Computed values

With r²SCAN, we obtain for tetragonal GaMg3Ba4 (#123) a shortest Ba–Ga bond length of 3.55 angstrom and a shortest Ba–Mg bond length of 3.75 angstrom.